Computed values

wurtzite-type Al0.67Sc0.33N(0001) capacitor with Ti-terminated TiN(111) electrodes at zero bias, 8 cation planes thick, ordered alloy with zigzag chains of the rarer cation, rock-salt TiN strained to fit the film, single domain, with Y in place of all the outermost cations at its top interface, polarized toward the top interface by LDA on r2SCAN+rVV10 geometries (remark: not checked against measurements; the electrode is strained by up to 5.6%; an interface reacted) -> shift of the top interface's electron barrier from the stoichiometric interface's -0.67 eV
short-circuited Mo(110)/Pca2_1-ZrO2(001)/Mo(110) heterostructure, 8 cation planes thick, bcc Mo strained to fit the film, abrupt single-domain model, polarization counted from cubic fluorite, with 1 O removed for each outermost cation at its top interface, polarized away from the top interface by PBEsol on r2SCAN+rVV10 geometries (remark: not checked against measurements) -> shift of the top interface's electron barrier from the stoichiometric interface's -0.19 eV
short-circuited W(110)/Pca2_1-ZrO2(001)/W(110) heterostructure, 8 cation planes thick, bcc W strained to fit the film, abrupt single-domain model, polarization counted from cubic fluorite, with 1/2 O added and 1/2 H added for each outermost cation at its top interface, polarized away from the top interface by RPBE on r2SCAN+rVV10 geometries (remark: not checked against measurements) -> shift of the top interface's electron barrier from the stoichiometric interface's -0.16 eV
Ir(111)/Pca2_1-Hf0.5Zr0.5O2(111)/Ir(111) junction in short circuit, 6 cation planes thick, ordered alloy, fcc Ir strained to fit the film, abrupt single-domain model, polarization counted from cubic fluorite, with 1/2 H added for each outermost cation at its top interface, polarized away from the top interface by TASK on r2SCAN+rVV10 geometries (remark: not checked against measurements) -> shift of the top interface's electron barrier from the stoichiometric interface's 0.10 eV
a shorted capacitor of wurtzite Al0.67Sc0.33N (0001) between Mo(110) electrodes, 8 cation planes thick, ordered alloy with zigzag chains of the rarer cation, bcc Mo strained to fit the film, abrupt single-domain model, with 1 N removed and 1 O added for each outermost cation at its top interface, polarized toward the top interface by TASK on r2SCAN+rVV10 geometries (remark: not checked against measurements) -> shift of the top interface's electron barrier from the stoichiometric interface's -0.59 eV
a shorted capacitor of polar (Pca21) ZrO2 (111) between Ru(0001) electrodes, 6 cation planes thick, hcp Ru strained to fit the film, abrupt single-domain model, polarization counted from cubic fluorite, with 1 O added for each outermost cation at its top interface, polarized away from the top interface by LDA on r2SCAN+rVV10 geometries (remark: not checked against measurements) -> shift of the top interface's electron barrier from the stoichiometric interface's 0.73 eV
IrO2/o-Hf0.5Zr0.5O2/IrO2 stack in short circuit ((001)-oriented Pca2_1 film, O-terminated (100) electrodes), 8 cation planes thick, ordered alloy, rutile IrO2 strained to fit the film, abrupt single-domain model, polarization counted from cubic fluorite, with 1 O removed for each outermost cation at its top interface, polarized away from the top interface by LDA on r2SCAN+rVV10 geometries (remark: not checked against measurements; an electrode reconstructed; the reference film became distorted at an interface) -> shift of the top interface's electron barrier from the stoichiometric interface's -1.07 eV
TiN/o-ZrO2/TiN stack in short circuit ((001)-oriented Pca2_1 film, Ti-terminated (111) electrodes), 8 cation planes thick, rock-salt TiN strained to fit the film, abrupt single-domain model, polarization counted from cubic fluorite, with 1/2 F added for each outermost cation at its top interface, polarized toward the top interface by r2SCAN+rVV10 (remark: not checked against measurements; a band edge is near the Fermi level in r2SCAN+rVV10, so carriers may spill into the film in the reference capacitor; electrons in the film probably pin an interface's barrier in the reference capacitor) -> shift of the top interface's electron barrier from the stoichiometric interface's 0.58 eV
short-circuited Ru(0001)/Pca2_1-Hf0.5Zr0.5O2(111)/Ru(0001) heterostructure, 6 cation planes thick, ordered alloy, hcp Ru strained to fit the film, abrupt single-domain model, polarization counted from cubic fluorite, with Mo in place of all the outermost cations and 1 O added for each outermost cation at its top interface, polarized toward the top interface by PBEsol on r2SCAN+rVV10 geometries (remark: not checked against measurements; rough, as the potential in the film isn't linear; the film became distorted at an interface) -> shift of the top interface's electron barrier from the stoichiometric interface's 0.26 eV
a shorted capacitor of polar (Pca21) Hf0.5Zr0.5O2 (001) between N-ended TiN(111) electrodes, 8 cation planes thick, ordered alloy, rock-salt TiN strained to fit the film, abrupt single-domain model, polarization counted from cubic fluorite, with 1/2 O removed for each outermost cation at its top interface, polarized away from the top interface by RPBE on r2SCAN+rVV10 geometries (remark: not checked against measurements; an electrode reconstructed in the reference capacitor) -> shift of the top interface's electron barrier from the stoichiometric interface's -0.24 eV
short-circuited W(110)/Pca2_1-HfO2(001)/W(110) heterostructure, 8 cation planes thick, bcc W strained to fit the film, abrupt single-domain model, polarization counted from cubic fluorite, with 1 O removed for each outermost cation at its top interface, polarized toward the top interface by RPBE on r2SCAN+rVV10 geometries (remark: not checked against measurements) -> shift of the top interface's electron barrier from the stoichiometric interface's -1.53 eV
a shorted capacitor of polar (Pca21) Hf0.5Zr0.5O2 (111) between Rh(111) electrodes, 6 cation planes thick, ordered alloy, fcc Rh strained to fit the film, abrupt single-domain model, polarization counted from cubic fluorite, with 1/2 N added for each outermost cation at its top interface, polarized away from the top interface by TASK on r2SCAN+rVV10 geometries (remark: not checked against measurements) -> shift of the top interface's electron barrier from the stoichiometric interface's 0.66 eV